Simulation summary

According to harmonic transition-state theory on RPBE//rev-vdW-DF2, SiBr3(a) → SiBr2(a) + Br(a) on the Si-terminated (10-12) face of TaSi2 has a log10 of the forward rate constant in s⁻¹ (200 °C) of 10.8, a log10 of the forward rate constant in s⁻¹ (300 °C) of 11.1, a log10 of the forward rate constant in s⁻¹ (400 °C) of 11.3 and a log10 of the backward rate constant in s⁻¹ (300 °C, per site at unit coverages) of 8.9.
According to harmonic transition-state theory on RPBE//rev-vdW-DF2, the fragmentation of adsorbed CCHCHCHCC into CHCHCHC and C2 adspecies on Al-terminated Al3Ti(110) (remark: the barrier may be too low, as DFT didn't follow the whole path) has a log10 of the forward rate constant in s⁻¹ (200 °C) of 3.3, a log10 of the forward rate constant in s⁻¹ (300 °C) of 5.1, a log10 of the forward rate constant in s⁻¹ (400 °C) of 6.3 and a log10 of the backward rate constant in s⁻¹ (300 °C, per site at unit coverages) of 2.9.
At the harmonic transition-state theory on optB88-vdW//rev-vdW-DF2 level, the elementary step Ta(CH3CH(CH2)CH3)(CH3)3Cl* → Ta(CH3C(CH2)CH3)(CH3)3Cl* + H* over Al3Ta(110) with Al termination (remark: the same calculation in rev-vdW-DF2 missed its lab check on barriers; further bonds break past the saddle) shows a log10 of the forward rate constant in s⁻¹ (200 °C) of 3.2, a log10 of the forward rate constant in s⁻¹ (300 °C) of 5.0, a log10 of the forward rate constant in s⁻¹ (400 °C) of 6.3 and a log10 of the backward rate constant in s⁻¹ (300 °C, per site at unit coverages) of 9.7.
At the harmonic transition-state theory on rev-vdW-DF2 level, the reaction CCHCH2CCCH2CH2CO* + O* → CCHCHCCCH2CH2CO* + OH* on the Ir(211) surface (remark: this method missed its lab check on barriers) shows a log10 of the forward rate constant in s⁻¹ (200 °C, per site at unit coverages) of 0.1, a log10 of the forward rate constant in s⁻¹ (300 °C, per site at unit coverages) of 2.3, a log10 of the forward rate constant in s⁻¹ (400 °C, per site at unit coverages) of 3.9 and a log10 of the backward rate constant in s⁻¹ (300 °C, per site at unit coverages) of -0.8.
At the harmonic transition-state theory on optB88-vdW//rev-vdW-DF2 level, the surface reaction CCHCHCC(ads) → CHCHCC(ads) + C(ads) on Mo/N-terminated β-Mo2N(001) (remark: the same calculation in rev-vdW-DF2 missed its lab check on barriers) shows a log10 of the forward rate constant in s⁻¹ (200 °C) of 2.7, a log10 of the forward rate constant in s⁻¹ (300 °C) of 4.3, a log10 of the forward rate constant in s⁻¹ (400 °C) of 5.5 and a log10 of the backward rate constant in s⁻¹ (300 °C, per site at unit coverages) of 0.8.
At the harmonic transition-state theory on rev-vdW-DF2 level, breakdown of W(CO)4 already adsorbed on tungsten (110) into W(CO)3* and CO* (remark: this method missed its lab check on barriers; the barrier may be far too high, as the path may not begin at the reactant's lowest pose) shows a log10 of the forward rate constant in s⁻¹ (200 °C) of 6.0, a log10 of the forward rate constant in s⁻¹ (300 °C) of 7.2, a log10 of the forward rate constant in s⁻¹ (400 °C) of 8.0 and a log10 of the backward rate constant in s⁻¹ (300 °C, per site at unit coverages) of 7.8.
According to harmonic transition-state theory on rev-vdW-DF2, the reaction Ru(EtCp)2* + O* → Ru(EtCp)* + cyclo[C(CH2CH3)(O)CHCHCHCH]* on Ru(10-15) (remark: this method missed its lab check on barriers; a much lower path may exist; only an estimate, as no saddle converged) has a log10 of the forward rate constant in s⁻¹ (200 °C, per site at unit coverages) of -5.1, a log10 of the forward rate constant in s⁻¹ (300 °C, per site at unit coverages) of -2.1, a log10 of the forward rate constant in s⁻¹ (400 °C, per site at unit coverages) of 0.0 and a log10 of the backward rate constant in s⁻¹ (300 °C, per site at unit coverages) of -7.9.
At the harmonic transition-state theory on optB88-vdW//rev-vdW-DF2 level, Co(CO)4* → Co(CO)3* + CO* on Al/Co-terminated CoAl(110) (remark: the same calculation in rev-vdW-DF2 missed its lab check on barriers; it probably has a faster way to split; no saddle, as the path falls straight to the products) shows a log10 of the forward rate constant in s⁻¹ (200 °C) of 11.7, a log10 of the forward rate constant in s⁻¹ (300 °C) of 11.9, a log10 of the forward rate constant in s⁻¹ (400 °C) of 12.0, a log10 of the backward rate constant in s⁻¹ (300 °C, per site at unit coverages) of 4.3 and a log10 of the reaction probability per collision from the gas (300 °C) of 0.0.
At the harmonic transition-state theory on optB88-vdW//rev-vdW-DF2 level, the reaction CH3N* → CH2N* + H* on Mo(321) (remark: the same calculation in rev-vdW-DF2 missed its lab check on barriers) shows a log10 of the forward rate constant in s⁻¹ (200 °C) of 7.8, a log10 of the forward rate constant in s⁻¹ (300 °C) of 8.5, a log10 of the forward rate constant in s⁻¹ (400 °C) of 9.1 and a log10 of the backward rate constant in s⁻¹ (300 °C, per site at unit coverages) of 4.0.
According to harmonic transition-state theory on rev-vdW-DF2, CH3CHCH2(ads) → CH3CHCH(ads) + H(ads) on the Rh(211) surface (remark: this method missed its lab check on barriers) has a log10 of the forward rate constant in s⁻¹ (200 °C) of 9.3, a log10 of the forward rate constant in s⁻¹ (300 °C) of 10.0, a log10 of the forward rate constant in s⁻¹ (400 °C) of 10.5, a log10 of the backward rate constant in s⁻¹ (300 °C, per site at unit coverages) of 8.7 and a log10 of the reaction probability per collision from the gas (300 °C) of 0.0.
According to harmonic transition-state theory on rev-vdW-DF2, the reaction cyclo[CH(SiCl)CHCHCHCH]* → cyclo[CH(Si)CHCHCHCH]* + Cl* on Si-terminated TiSi(210) (axes b < c < a) (remark: this method missed its lab check on barriers) has a log10 of the forward rate constant in s⁻¹ (200 °C) of 10.0, a log10 of the forward rate constant in s⁻¹ (300 °C) of 10.6, a log10 of the forward rate constant in s⁻¹ (400 °C) of 10.9 and a log10 of the backward rate constant in s⁻¹ (300 °C, per site at unit coverages) of 11.7.
At the harmonic transition-state theory on RPBE//rev-vdW-DF2 level, the reaction cyclo[CH(SiH3)CHCHCHCH]* → (Cp)* + SiH3* on Ni/Si-terminated NiSi(111) (remark: a much lower path may exist; the saddle is mainly another motion than the bond's breaking) shows a log10 of the forward rate constant in s⁻¹ (200 °C) of -4.4, a log10 of the forward rate constant in s⁻¹ (300 °C) of -1.3, a log10 of the forward rate constant in s⁻¹ (400 °C) of 0.9, a log10 of the backward rate constant in s⁻¹ (300 °C, per site at unit coverages) of -8.7 and a log10 of the reaction probability per collision from the gas (300 °C) of -16.2.
According to harmonic transition-state theory on RPBE//rev-vdW-DF2, the formation of ScI2* and CH3CH(CH2)CH3* from Sc(CH3CH(CH2)CH3)I2* on Al3Sc(111) terminated by both Al and Sc atoms (remark: the saddle is mainly another motion than the bond's breaking) has a log10 of the forward rate constant in s⁻¹ (200 °C) of 4.1, a log10 of the forward rate constant in s⁻¹ (300 °C) of 5.5, a log10 of the forward rate constant in s⁻¹ (400 °C) of 6.5 and a log10 of the backward rate constant in s⁻¹ (300 °C, per site at unit coverages) of 7.9.
At the harmonic transition-state theory on RPBE//rev-vdW-DF2 level, the reaction CH3N* → CH3* + N* on Co/Si-terminated CoSi2(110) shows a log10 of the forward rate constant in s⁻¹ (200 °C) of -12.9, a log10 of the forward rate constant in s⁻¹ (300 °C) of -8.4, a log10 of the forward rate constant in s⁻¹ (400 °C) of -5.2 and a log10 of the backward rate constant in s⁻¹ (300 °C, per site at unit coverages) of -2.4.
At the harmonic transition-state theory on r2SCAN+rVV10//rev-vdW-DF2 level, the reaction ZrCl4* + H* → ZrCl3* + HCl* on Si-terminated ZrSi2(021) (axes c < a < b) (remark: the same calculation in rev-vdW-DF2 missed its lab check on barriers; the saddle is mainly another motion than the bond's breaking) shows a log10 of the forward rate constant in s⁻¹ (200 °C, per site at unit coverages) of -2.3, a log10 of the forward rate constant in s⁻¹ (300 °C, per site at unit coverages) of 0.6, a log10 of the forward rate constant in s⁻¹ (400 °C, per site at unit coverages) of 2.6 and a log10 of the backward rate constant in s⁻¹ (300 °C, per site at unit coverages) of 11.4.
At the harmonic transition-state theory on rev-vdW-DF2 level, the reaction Si2* → 2 Si* on Al-terminated γ-TiAl(110) (remark: this method missed its lab check on barriers; the saddle has no imaginary mode on a rigid slab) shows a log10 of the forward rate constant in s⁻¹ (200 °C) of 7.6, a log10 of the forward rate constant in s⁻¹ (300 °C) of 8.6, a log10 of the forward rate constant in s⁻¹ (400 °C) of 9.3 and a log10 of the backward rate constant in s⁻¹ (300 °C, per site at unit coverages) of 12.2.